When gallium-doped wurtzite Al0.75Sc0.25N (16.7% of cation sites) ((0001)-oriented film at +3% biaxial strain, single Al28Sc12Ga8N48 special quasirandom structure) is calculated with r²SCAN+rVV10 (remark: not checked against measurements), the a-axis lattice parameter is 3.324 Å and the lattice constant c is 4.892 Å.
Experimentally, Ni (Fm-3m) has a = 3.517 Å (fcc). We ran RPBE on Ni in Fm-3m and found that its a-axis length is 3.554 Å.
When wurtzite GaN with P on 4.17% of the anion sites (stress-free, Ga48P2N46 cell) is calculated with GGA-PBEsol (remark: not checked against measurements), the a-axis lattice parameter is 3.210 Å and the lattice constant c is 5.230 Å.
We ran r²SCAN on B1-phase ZnO with Sr occupying 16.7% of cation sites (zero pressure, one Zn40Sr8O48 SQS) (remark: not checked against measurements) and found that its a-axis lattice parameter is 4.492 Å.
We ran GGA-PBEsol on yttrium-doped wurtzite AlN (33.3% of cation sites) ((0001)-oriented film at -1% biaxial strain, single Al32Y16N48 special quasirandom structure) (remark: not checked against measurements) and found that its a-axis lattice parameter is 3.317 Å and its lattice constant c is 5.211 Å.
We ran r²SCAN+rVV10 on a (001)-stacked superlattice of perovskite-structured SrTiO3 and LaAlO3 (2/2 cation-plane stacking, stress-free, P4bm, pseudocubic a ≤ b) (remark: not checked against measurements) and found that its cell length a is 3.828 Å, its lattice parameter b is 3.828 Å, its lattice parameter c is 3.869 Å, its V_f.u. is 56.69 Å^3 and its average bond angle at anions shared by neighboring octahedra is 172.2 degrees.
We ran HSE06 on Ti-substituted Pca2₁ ZrO2, 3.12% of cation sites (zero pressure, one Zr31TiO64 SQS) (remark: not checked against measurements) and found that its a-axis lattice parameter is 5.271 Å, its lattice constant b is 5.047 Å and its lattice constant c is 5.077 Å.
We ran HSE06 on wurtzite-type GaN with calcium substituted on 12.5% and silicon on 12.5% of the cation sites (zero pressure, one Ga36Ca6Si6N48 SQS) (remark: not checked against measurements) and found that its a-axis lattice parameter is 3.227 Å and its lattice constant c is 5.207 Å.
When cation-codoped polar orthorhombic HfO2 containing Y (12.5% of cation sites) and Nb (12.5% of cation sites) (zero pressure, one Hf24Y4Nb4O64 SQS) is calculated with r²SCAN (remark: not checked against measurements), the a-axis lattice parameter is 5.271 Å, the lattice constant b is 5.054 Å and the lattice constant c is 5.087 Å.
When zinc blende AlN with Ca on 8.33% of the cation sites and Ti on 8.33% of the cation sites (stress-free, one quasi-random Al40Ca4Ti4N48 cell) is calculated with GGA-PBEsol (remark: not checked against measurements), the a-axis lattice parameter is 4.459 Å.
We ran r²SCAN+rVV10 on polar orthorhombic (Pca21) HfO2 with Sr on 3.12% of the cation sites and compensating vacancies on 1.56% of the O sites ((001) film at +1% biaxial strain, one quasi-random Hf31SrO63 cell) (remark: not checked against measurements) and found that its a-axis lattice parameter is 5.296 Å, its lattice constant b is 5.073 Å and its lattice constant c is 5.037 Å.
We ran HSE06 on Pca2_1 ZrO2:(Y,Ge) with 6.25% Y and 3.12% Ge on the cation sublattice and 1.56% charge-compensating V_O on the O sublattice (zero pressure, one Zr29Y2GeO63 SQS) (remark: not checked against measurements) and found that its a-axis lattice parameter is 5.271 Å, its lattice constant b is 5.075 Å and its lattice constant c is 5.105 Å.
We ran LDA on zinc blende AlN with Zn on 12.5% of the cation sites and Mo on 4.17% of the cation sites (stress-free, one quasi-random Al40Zn6Mo2N48 cell) (remark: not checked against measurements) and found that its a-axis lattice parameter is 4.383 Å.
As measured, LuNi2B2C (I4/mmm) has a = 3.463 Å (298 K). We ran r²SCAN on LuNi2B2C in I4/mmm and found that its a-axis length is 3.439 Å and its lattice parameter c is 10.549 Å.
We ran r²SCAN+rVV10 on Mg+Nb co-substituted rocksalt GaN (cation-site fractions: 8.33% Mg, 4.17% Nb) (zero pressure, one Ga42Mg4Nb2N48 SQS) (remark: not checked against measurements) and found that its a-axis lattice parameter is 4.235 Å.
When CaZrO3 crystallized in a perovskite lattice (epitaxial (111) film, 0% in-plane biaxial strain, P21/c symmetry, axes a_pc ≤ b_pc ≤ c_pc) is calculated with GGA-PBEsol (remark: not checked against measurements), the cell length a is 3.971 Å, the lattice parameter b is 4.015 Å, the lattice parameter c is 4.015 Å, the V_f.u. is 64.02 Å^3, the average bond angle at anions shared by neighboring octahedra is 145.2 degrees and the largest departure of a unit-cell angle from 90° is 0.7 degrees.